DFT results

* TaPt₂SSe₅ (Cm): rVV10 density of states N(E) averaged over approximately E_F ± 0.2 eV 0.507 states/eV per atom
* TiAgIn (C2/m): DFT-PBEsol density of states N(E) averaged over approximately E_F ± 0.2 eV 0.766 states/eV per atom, spin polarisation of the electronic states near the Fermi level -13.21 %, maximum spin magnetic moment on a single atom 0.291 Bohr magnetons
* Ca2Pd3Sb2 (C2/m), (100) surface, 14.9 Å film: DFT-r2SCAN computed E_gap 0.00 eV
* Nb₄TaIr₁₁ (P4/mmm), intermediate pair: mBEEF density of states N(E) averaged over approximately E_F ± 0.4 eV 0.506 states/eV per atom
* Ru3IrCu2Al6 (P4mm), neutral Ru vacancy (site 3 of 3), 48-atom cell, from the pure elements: DFT-r2SCAN formation energy E_f 1.67 eV
* Cu₂GaAlSe₄ (I-42m), Bi at the Se position (Bi_Se), sublattice concentration 1/16: PBEsol+D3 computed gap between the highest occupied and lowest unoccupied levels 0.000 eV
* manganese (Mn) (Fm-3m), substitutional Cr (Cr_Mn), sublattice concentration 1/27: DFT-PBEsol density of states N(E) averaged over approximately E_F ± 0.4 eV 1.421 states/eV per atom
* YbPt₃ (111) surface (Pm-3m), film 9.3 angstroms in thickness: SOGGA electron work function 4.24 eV